compound	case	method	remark	energy of the transition state relative to the gas-phase reactant [eV]
HCOOH* → HCOO* + H* on Cp-precovered Mo(321) (2.4 Cp/nm²)	1.67 nm² cell	RPBE//rev-vdW-DF2	the layer has a lower arrangement that the search missed; any barrier to entering the layer is left out	-0.03
the reaction Ti(N(CH3)2)3(Cp)* → Ti(cyclo[CCHCHCHCH])(N(CH3)2)3* + H* on Si-terminated C54-TiSi2(111) precovered with 8.8 Si per nm²	1.82 nm² cell	RPBE//rev-vdW-DF2	the search may have missed a lower arrangement of the layer; the barrier may be too low, as DFT didn't follow the whole path	1.81
the reaction AlH(CH3)2* → Al(CH3)2* + H* on Al/Ir-terminated IrAl(110) precovered with 7.8 Cl per nm²	1.02 nm² cell	RPBE//rev-vdW-DF2	the saddle has no imaginary mode on a rigid slab; the layer rearranges into a higher form than its reference, and a lower one may exist; any barrier to entering the layer is left out; the saddle is mainly another motion than the bond's breaking	-0.46
elementary step SiH(CH3)3* ⟶ Si(CH3)3* + H* on an Ir(111) surface precovered with hexafluoroacetylacetonate at 1.9 nm⁻²	1.61 nm² cell, hfac: hexafluoroacetylacetonate	RPBE//rev-vdW-DF2	any barrier to entering the layer is left out	1.90
the reaction (CH3)2NNH2* → N(CH3)2* + NH2* on Ru(0001) precovered with 1.9 (MeCp) per nm²	1.59 nm² cell	RPBE//rev-vdW-DF2	any barrier to entering the layer is left out	0.53
reaction Rh(EtCp)(chd)* → Rh(EtCp)* + chd* on Rh(111) precovered with 1.3 (EtCp) per nm²	1.57 nm² cell, chd: 1,3-cyclohexadiene	RPBE//rev-vdW-DF2	a lower path may have been missed; only an estimate, as no saddle converged	4.60
the reaction SiH2I2* → SiH2I* + I* on Si-terminated tetragonal MoSi2(112) precovered with 2.4 (CH3)3CN per nm²	1.65 nm² cell	r2SCAN+rVV10//rev-vdW-DF2	the same calculation in rev-vdW-DF2 missed its lab check on clean surfaces' barriers; any barrier to entering the layer is left out	0.01
Al(CH3)2Cl(ads) → Al(CH3)2(ads) + Cl(ads) on Al3Ta(110) (Al termination, I precoverage 5.7 nm⁻²)	1.4 nm² cell	rev-vdW-DF2	this method missed its lab check on clean surfaces' barriers; the layer rearranges into a higher form than its reference, and a lower one may exist; any barrier to entering the layer is left out	-0.38
WOF4* → WOF3* + F* on Si-terminated tetragonal WSi2(112) with 14.5 F/nm² preadsorbed	1.24 nm² cell	rev-vdW-DF2	this method missed its lab check on clean surfaces' barriers; the layer has a lower arrangement that the search missed; the surface itself rearranges; the layer rearranges into a higher form than its reference, and a lower one may exist; may include a further rebuilding of the surface	1.46
the reaction MoO2Cl2* → MoO2Cl* + Cl* on Si-terminated Mo3Si(110) precovered with 11.8 O per nm²	1.35 nm² cell	r2SCAN+rVV10//rev-vdW-DF2	the same calculation in rev-vdW-DF2 missed its lab check on clean surfaces' barriers; the layer has a lower arrangement that the search missed; the surface itself rearranges; the layer rearranges into a higher form than its reference, and a lower one may exist; any barrier to entering the layer is left out	-1.36
Si3H8* → SiH3SiH2* + SiH3* on the Si-terminated HfSi(210) surface (b < c < a)	-	RPBE//rev-vdW-DF2	-	-0.88
reaction Ni(CH2CHCH2)(Cp)* → Ni(CH2CHCH)(Cp)* + H* on Ni/Si-terminated NiSi(111) precovered with 7.8 Ni per nm²	1.16 nm² cell	r2SCAN+rVV10//rev-vdW-DF2	the same calculation in rev-vdW-DF2 missed its lab check on clean surfaces' barriers; the barrier may be far too high, as the path may not begin at the reactant's lowest pose	-3.18
the reaction Co(CO)3(NO)* → Co(CO)3* + NO* on Co/Si-terminated CoSi(100) precovered with 3.4 CO per nm²	1.17 nm² cell	rev-vdW-DF2	this method missed its lab check on clean surfaces' barriers; the barrier may be too high, as the path starts above the reactants' lowest state	-1.49
surface reaction C2H6_ads → C2H5_ads + H_ads on RuAl(110), Al/Ru termination	-	RPBE//rev-vdW-DF2	-	0.92
surface reaction CoH(PF3)4_ads → Co(PF3)4_ads + H_ads on CoSi2(110), Co/Si termination	-	RPBE//rev-vdW-DF2	-	1.28
NbBr5(ads) → NbBr4(ads) + Br(ads) on NbSi2(10-12) (Si termination, Cl precoverage 7.8 nm⁻²)	1.53 nm² cell	rev-vdW-DF2	this method missed its lab check on clean surfaces' barriers; the layer has a lower arrangement that the search missed; the surface itself rearranges; the layer rearranges into a higher form than its reference, and a lower one may exist; any barrier to entering the layer is left out	0.11